crystal & space group & theory & remark & result \\
\hline
tetragonal ZnCdMg2O4 & I-42m & r²SCAN & - & hole effective mass m_h* harmonically averaged over directions 0.847 m_0 \\
Ti3Pt2NiSi3 & P3m1 & GGA-PBEsol & - & hole effective mass m_h* harmonically averaged over directions 1.856 m_0; Hill shear modulus 78.88 GPa; Young's modulus (Voigt–Reuss–Hill average) 205.7 GPa; elastic constant C11 286.5 GPa; elastic constant C12 124.1 GPa \\
orthorhombic Pb5Se4Te & Immm & DFT-LDA & doubtful: the gap is so narrow that the bands may be inverted & hole effective mass m_h* harmonically averaged over directions 0.108 m_0 \\
monoclinic VAg2LiS3Se & Cm & GGA-PBEsol & - & hole effective mass m_h* harmonically averaged over directions 0.695 m_0; median of the energy distribution of optical transitions 4.144 eV; mixing energy relative to Ag3VS3Se and Li3VS3Se in the R3m structure -12.11 meV atom⁻¹ \\